| compound | space group | system | method | remark | surface energy [J/m^2] |
|---|---|---|---|---|---|
| (101) tetragonal AlBaGeF surface | #129 | 11.6 Å film | PET-OMat-S (machine-learned potential) | - | 0.57 |
| (100) tetragonal BiCuCa surface | #129 | 11.3 Å film | HSE06 | doubtful: it includes the strain energy of another functional's geometry | 0.67 |
| (11-20) hexagonal HfLaGe$_{3}$ surface | #194 | 12.8 Å film | PET-MAD-S 1.6 (machine-learned potential) | - | 1.31 |
| Y2FeC2 | C2/m | (001) surface, 11.3 Å film | PET-OMat-S (machine-learned potential) | - | 1.69 |
| (110) tetragonal PdCo$_{5}$ surface | #123 | 7.2 Å film | PBEsol | - | 2.52 |
| Sc3AuO6 | P-1 | (100) surface, 12.7 Å film | PBEsol | - | 1.38 |
| (101) tetragonal Ti$_{2}$Y$_{2}$O$_{5}$S$_{2}$ surface | #139 | 7.4 Å film | HSE06 | - | 0.97 |
| (101) tetragonal MgBaAsH surface | #129 | 11.9 Å film | PET-OMat-S (machine-learned potential) | - | 0.60 |
| (001) tetragonal Zn$_{2}$Fe surface | #141 | 5.4 Å film | MACE-MPA-0 (machine-learned potential) | - | 1.58 |
| (001) tetragonal Pt$_{8}$Ir surface | #139 | 7.8 Å film | optPBE-vdW | doubtful: it includes the strain energy of another functional's geometry | 1.98 |
| (110) tetragonal CrW$_{3}$V$_{4}$ surface | #123 | 6.4 Å film | PBEsol | - | 3.26 |
| (110) tetragonal Cu$_{3}$Ag surface | #123 | 7.6 Å film | PBEsol | - | 1.50 |